First-principles data

An O atom (neighbours Ga at 1.84 Å (which has 4 O), Zn at 1.88 Å (3 O), In at 2.15 Å (5 O); 2.98 Å from the defect) at an O vacancy (charge +2; the missing O was bonded to 1 In, 1 Ga and 1 Zn; nearest metals In at 2.2 Å, Zn at 2.2 Å, Ga at 2.8 Å, Zn at 3.1 Å and In at 3.5 Å) in amorphous InGaZnO4 of low density (5.24 g/cm³) was studied in LAK on r2SCAN geometries (remark: such values missed their lab check; a learned potential made the glass; includes a lasting rearrangement of the glass), where its C_Q(¹⁷O) equals 5.37 MHz and its ηQ equals 0.28.